DFT results

With PW91, we obtain for Sn₅Si₃ (tin silicide) (P4̄3m) (remark: doubtful: it includes the strain energy of another functional's geometry) a mixing enthalpy (reference states: Si and Sn, both in space group Fd3̄m) of 142.4 meV per atom.
With BLYP, we obtain for Sn₃Si (tin silicide) (P4̄m2) a mixing enthalpy (reference states: Si and Sn, both in space group Fd3̄m) of 123.8 meV per atom.